DFT results

Sc5Zr2TiN8 (space group R-3m) by r²SCAN => calculated density 5.22 g/cm³, energy above the convex hull of competing phases 24 meV per atom, cohesive energy 6.76 eV atom⁻¹, density of states at the Fermi energy 0.21 per eV per atom
WSiP₃ (space group R3m, No. 160) by rev-vdW-DF2 => calculated density 5.64 g/cm³, energy above the convex hull of competing phases 15 meV per atom